{"compound": "Al3 As2 Sb1", "space_group": "No. 119", "method": "PET-MAD-S 1.6 (machine-learned potential)", "elastic constant C44 [GPa]": 46.59, "Poisson's ratio (Hill average)": 0.258, "Vickers hardness (empirical estimate) [GPa]": 5.317, "longitudinal speed of sound in a polycrystal [km/s]": 5.266, "transverse speed of sound in a polycrystal [km/s]": 3.006, "elastic Debye temperature [K]": 339.9}